Calculated properties

Compound, Symmetry, Case, Method, Result
Nb3InN, Cmcm, -, r2SCAN meta-GGA, net spin moment 0.00 μB/atom
ScTiOs2, Fm-3m, (111) surface, GGA-PBEsol, surface energy σ 2.85 J/m2
DyRe2, P63/mmc, -, "phonons alone in PBEsol, at 300 K", electronic mean free path ℓ at T = 300 K 3.4 nm
Ta2Ti2PbCa2O12, "P1, no. 1", -, HSE06 hybrid DFT, computed bandgap 3.51 eV
(10-14)-oriented SF7B surface, "R3, no. 146", -, r2SCAN+rVV10, surface energy σ 0.14 J/m2
BeMg2B2C, "P-6m2, no. 187", -, r2SCAN meta-GGA, average volume per atom 9.6 Å³/atom
MgSnP2, I-42d, "wavelength: 470, thickness: 500, diameter: 20, bias: 1.2, gap: HSE06, bands: semilocal", "HSE06, with r2SCAN's spin-orbit correction", computed photodiode band gap 2.09 eV
GeWO5, "I-4, no. 82", -, r2SCAN meta-GGA, E_f -1.97 eV/atom
MnNd2N2, "I4/mmm, no. 139", "double counting: following, bands: r2scan, kelvin: 600", "r2SCAN+DMFT at 600 K, paramagnetic, with an assumed rate for phonons", "ρ (paramagnetic, DMFT, T = 600 K) 147 uOhm cm; paramagnetic DMFT Seebeck coefficient at 600 K 16 uV/K"
ScLiS2, "R-3m, no. 166", -, r2SCAN meta-GGA, compression modulus 59 GPa
GaSbO4, Cmmm, -, r2SCAN meta-GGA, average volume per atom 10.8 Å³/atom
NbZrC2, "R-3m, no. 166", spin-orbit: if heavy, anisotropic Eliashberg theory in r2SCAN, "Tc (anisotropic Eliashberg, r2SCAN, any SOC correction included) 6.8 K"